Calculated properties

- PdCu<sub>5</sub>Zn<sub>6</sub> (010) surface (Cmmm), d<sub>slab</sub> = 17.2 Å: HISS density of states N(E) averaged over approximately E<sub>F</sub> ± 0.2 eV 0.245 states/eV per atom